DFT results

zinc-blende gallium monoarsenide, O at the As position complexed with the Ga vacancy, charge 0, spin 1, about Cs symmetry, nucleus: As with 3 Ga at 2.44 to 2.47 Å, 3.61 Å from the atom with the most spin by DD-PBE0 on HSE06 geometries => arsenic-75 quadrupolar coupling constant CQ 61.4 MHz, integrated spin magnetization in the atom's Voronoi volume 0.316 electrons